{"formula": "SrCuHg2F8", "sg": "P-1", "xc": "DFT-r2SCAN", "nearest neighbours (Cu–F) [Å]": 1.87, "nearest neighbours (Hg–F) [Å]": 2.25, "nearest neighbours (Sr–F) [Å]": 2.39}
{"formula": "NdPtGa", "sg": "Pnma", "xc": "DFT-r2SCAN", "reflectance (450 nm) [%]": 45, "reflectance (550 nm) [%]": 48, "reflectance (633 nm) [%]": 56, "reflectance (650 nm) [%]": 58}
{"formula": "tetragonal VNiSb", "sg": "P4/nmm, no. 129", "xc": "DFT-r2SCAN", "quadrupole coupling size (Ni) [MHz]": 2.44, "highest NQR line (Ni) [MHz]": 1.22, "field gradient Vzz (Sb) [×10²¹ V/m²]": -9.69, "field gradient's asymmetry (Sb)": 0.00, "quadrupole coupling size (Sb) [MHz]": 127, "highest NQR line (Sb) [MHz]": 38.2}
{"formula": "rhombohedral Na₂InSbCl₆", "sg": "R3, no. 146", "xc": "r²SCAN shifted to the HSE06 gap with spin–orbit coupling", "refractive index at long wavelengths": 1.97, "electronic permittivity": 3.90, "refractive index at 589 nm": 2.08, "birefringence at long wavelengths": 0.005, "birefringence at 589 nm": 0.005, "Abbe number": 11}
{"formula": "orthorhombic Ag₅SiO₄", "sg": "Pnnm, no. 58", "xc": "DFT-r2SCAN", "electron density of states mass [m_e]": 1.2, "effective density of conduction states at 300 K [per cm³]": 3.2e+19, "distance to the next conduction band [eV]": 0.00, "hole mass [m_e]": 1.9, "hole density of states mass [m_e]": 1.8, "effective density of valence states at 300 K [per cm³]": 5.9e+19}
{"formula": "rhombohedral C₁₂H₂₄INaO₆", "sg": "R3̄, no. 148", "xc": "DFT-HSE06", "calculated least direct gap [eV]": 5.77, "calculated band gap with spin-orbit coupling [eV]": 5.46, "calculated least direct gap with spin-orbit coupling [eV]": 5.48}
{"formula": "hexagonal GdRh₃Si₂", "sg": "P6/mmm, no. 191", "xc": "DFT-r2SCAN", "colour CIELAB (L*)": 83, "colour CIELAB (a*)": -5, "colour CIELAB (b*)": 16, "colour CIELAB (C*)": 17}
{"formula": "tetragonal NbPd₅Cu₂", "sg": "I4/mmm, no. 139", "xc": "DFT-r2SCAN", "interband ε2 (3 eV)": 20, "interband ε2 (5 eV)": 6.4}
{"formula": "CaCrSi2O6", "sg": "Pbca", "xc": "r²SCAN+U", "quadrupole coupling size (Cr) [MHz]": 13.8, "highest NQR line (Cr) [MHz]": 6.91}
{"formula": "orthorhombic Ca₃Ag₂Zn", "sg": "Cmmm, no. 65", "xc": "DFT-r2SCAN", "permittivity at 633 nm (ε1)": -4.7, "permittivity at 633 nm (ε2)": 6.7}
{"formula": "monoclinic La₂RhGe₂", "sg": "C2/m, no. 12", "xc": "DFT-r2SCAN", "field gradient Vzz (Rh) [×10²¹ V/m²]": 6.76, "field gradient's asymmetry (Rh)": 0.13}
{"formula": "monoclinic C₁₅H₁₄O₅", "sg": "P2₁, no. 4", "xc": "DFT-HSE06", "calculated least direct gap [eV]": 4.18, "calculated band gap with spin-orbit coupling [eV]": 4.18}
{"formula": "monoclinic CsLaGe₂O₆", "sg": "C2/c, no. 15", "xc": "r²SCAN shifted to the HSE06 gap", "refractive index at 589 nm (at 24° from c)": 1.76, "refractive index at 589 nm (at 34° from a)": 1.81, "refractive index at 589 nm (along b)": 1.81}
{"formula": "rhombohedral Li₄Y₃ThS₈", "sg": "R3̄m, no. 166", "xc": "DFT-r2SCAN", "mean Bader charge (Li) [e]": 0.91, "mean Bader charge (Y) [e]": 1.96, "mean Bader charge (Th) [e]": 2.24, "mean Bader charge (S) [e]": -1.47}
{"formula": "orthorhombic CaAgIn₆", "sg": "Cmmm, no. 65", "xc": "DFT-r2SCAN", "colour CIELAB (L*)": 93, "colour CIELAB (a*)": 0.00, "colour CIELAB (b*)": 1, "colour CIELAB (C*)": 1}
{"formula": "B1 barium monotelluride", "observed": "bulk modulus 30.5 GPa (rock-salt)", "xc": "r²SCAN+rVV10", "gap slope with pressure [meV/GPa]": -60.0, "calculated gap slope with log volume [eV]": 1.94, "calculated least direct gap slope with log volume [eV]": 2.03, "hydrostatic bulk modulus [GPa]": 32.4}